* alpha-Ge, substitutional Cd impurity, at the measured lattice, charge 0, spin 1, about C3v symmetry, nucleus: Ge with 3 Ge at 2.43 Å and 1 Cd at 2.51 Å, 4.17 Å from the atom with the most spin: DD-PBE0 on HSE06 geometries (remark: probably depends on the cell's size; sensitive to the k-mesh; rough, as it's sensitive to the k-mesh; the isotropic part lacks core polarization) ⁷³Ge isotropic HF parameter a 2.66 MHz, ⁷³Ge anisotropic hf coupling A_aniso (A∥ = A_iso + 2A_aniso) 0.18 MHz